DFT results

formula & space group & functional & result \\
\hline
ReMnSi & Pnma, orthorhombic & r2SCAN with spin-orbit coupling in second variation & μ$_{orb}$ of the most magnetic atom (r2SCAN) 0.065 Bohr magnetons \\
BiSb$_2$O$_4$Cl & P4/mmm, tetragonal & r2SCAN+rVV10 & atomic volume 16.1 Å^3/atom \\
Ba$_3$Mn$_9$Sb$_2$As$_6$ & I$\bar{4}$m2, tetragonal & r2SCAN+rVV10 & ΔE$_f$ -0.76 eV/atom \\
Ba$_3$MgMn$_2$O$_6$ & C2, monoclinic & r2SCAN & ΔE$_f$ -2.55 eV/atom \\
calcium thioaluminate & Pc, monoclinic & r2SCAN+rVV10 & magnetization M 0.00 μB/atom \\
MgOsAs$_2$O$_6$ & P312, trigonal & the learned potential PET-MAD, at its own relaxed structure and not DFT's & MLIP-relaxed volume 17.94 Å^3/atom; E$_f$ (MLIP energies, MLIP-relaxed geometries) -1.454 eV/atom; ML-potential decomposition energy (negative if stable, all structures relaxed with the same potential) 148 meV atom⁻¹ \\
Rb$_4$LiAgO$_4$ & C2/m, monoclinic & HSE06 & calculated band gap 2.89 eV \\
BeCN2 & I-4m2 & HSE06 & ΔE$_f$ -0.45 eV/atom \\